Computed values

Ta₃Ru (Fm3̄m)
functional: r²SCAN
unit-cell parameter a: 6.430 Å

Cr2Ta2C3 (C2/m), (001) surface, 9.7 Å film
functional: PET-OMat-S (machine-learned potential)
surface energy: 1.97 J m⁻²